Calculated properties

Sn3MnBa4O12 [Im-3m] by r2SCAN+SOC => spin contribution to the magnetization 0.13 T
C18H20O4 [P-1] by r2SCAN+rVV10 => splitting of the top two valence bands 0.00 eV
Pd3RhY2Ge4 [P-4m2] by DFT (r2SCAN) => ε_1 at 633 nm -5.3, imaginary part of the dielectric function at 633 nm 14
Sb4Se3S3 [Pmc21] by r2SCAN+rVV10 => C44 15.8 GPa, C55 7.7 GPa, C66 31.8 GPa
TaO3H [P1] by r2SCAN shifted to the HSE06 gap => n(589 nm) at 55° from the a axis 2.02, refractive index (589 nm, 17° from c) 2.08, refractive index at 589 nm in a direction 31° from the b axis 2.13
Au3Co2Ti3 [P-62m] by DFT (r2SCAN) => magnetic moment 0.01 μB per atom
Hf3Si2 [P4/mbm] by DFT (r2SCAN) => worst-axis resistivity scaling figure of merit ρ_0 × λ 17.5 ×10⁻¹⁶ Ω m²
InPt6Mn [Fm-3m] by DFT (r2SCAN) => formation enthalpy -0.45 eV atom⁻¹
OsNd3O7 [Cmcm] by DFT (r2SCAN) => K/μ 1.87, longitudinal wave speed c_L 5.52 km s⁻¹, transverse acoustic velocity 3.08 km s⁻¹, v_m 3.43 km s⁻¹, Debye temperature 424 K, κ_ph,min 1.1 W/(m K)
Al2IrRh [Fm-3m] by DFT (r2SCAN) => number of electrons in occupied 4d states per Rh atom 8.5, occupied Rh 4d band centre relative to E_F -3.77 eV, number of electrons in occupied 5d states per Ir atom 8.2, occupied Ir 5d band centre relative to E_F -3.97 eV, number of electrons in occupied 3p states per Al atom 2.1, occupied Al 3p band centre relative to E_F -5.30 eV
C24H22Cl6N6O4Zn [C2] by r2SCAN+rVV10 => m_e* (DOS) 15 mₑ, N_c at 300 K 1.5e+21 cm^-3, energy separation between the two lowest conduction bands 0.00 eV, hole mass 29 mₑ, valence-band density-of-states effective mass 16 mₑ, valence band effective density of states N_v at 300 K 1.5e+21 cm^-3
Rb2Pa(PO4)2 [P-3] by DFT (r2SCAN) => distance between the nearest phosphorus and oxygen atoms 1.51 Å, distance between the nearest protactinium and oxygen atoms 2.27 Å, distance between the nearest rubidium and oxygen atoms 2.79 Å
TlSbB2O6 [Cc] by DFT (r2SCAN) => average Bader volume of Tl 26.5 Å3, average Bader volume of Sb 8.7 Å3, average Bader volume of B 1.6 Å3, average Bader volume of O 14.9 Å3
AuCu3F8 [P-1] by hybrid DFT (HSE06) => calculated VBM–CBM gap 2.93 eV
C18H20N8O2Pt [P-1] by r2SCAN+rVV10 => splitting of the top two valence bands 0.36 eV
MgK6Br8 [Fm-3m] by r2SCAN+rVV10 => formation enthalpy -1.91 eV atom⁻¹
Cu12Pd3Ni [P4/mmm] by DFT (r2SCAN) => CIELAB lightness 83, CIE 1976 a* coordinate 1, CIELAB b* 5, CIE 1976 a,b chroma 5
NiAs-type BiPt by DFT (r2SCAN) => reflectivity (450 nm) 59 %, reflectivity (550 nm) 68 %, reflectivity (633 nm) 71 %, reflectivity (650 nm) 71 %
Zn2MnH5 [Imm2] by DFT (r2SCAN) => distance between the nearest manganese and hydrogen atoms 1.62 Å, distance between the nearest zinc and hydrogen atoms 1.83 Å
Zn9Pt2Y [I41/amd] by DFT (r2SCAN) => interband imaginary permittivity ε″ at 3 eV 14, interband imaginary permittivity ε″ at 5 eV 5.5
Ti2NiRh2CuAl2 [P-4m2] by DFT (r2SCAN) => compression modulus 185 GPa
Zn2IrMg4 [R-3m] by DFT (r2SCAN) => distance between the nearest magnesium and zinc atoms 2.60 Å, distance between the nearest magnesium and iridium atoms 2.73 Å
TlBa2MnCl8 [P-1] by r2SCAN+U+rVV10 => magnetic moment 0.33 μB per atom
Bi2VHf4 [I4/mcm] by DFT (r2SCAN) => distance between the nearest hafnium and vanadium atoms 2.71 Å, distance between the nearest hafnium and bismuth atoms 3.05 Å